First-principles data

Within HSE06 hybrid DFT, Mg on B's site in BN (space group F-43m) (charge +1, spin 1, about C3v symmetry, nucleus: B with 4 N at 1.51 to 1.58 Å, 1.51 Å from the atom with the most spin, mean of 3 alike) (remark: probably depends on the cell's size) is found to have a quadrupole coupling eQVzz/h of ¹¹B of -0.29 MHz, a field-gradient asymmetry η of 0.33, a net spin on the atom (in its Voronoi cell) of -0.005 electrons, a net s spin on the atom (in its PAW sphere) of -0.003 electrons and a net p spin on the atom (in its PAW sphere) of -0.006 electrons.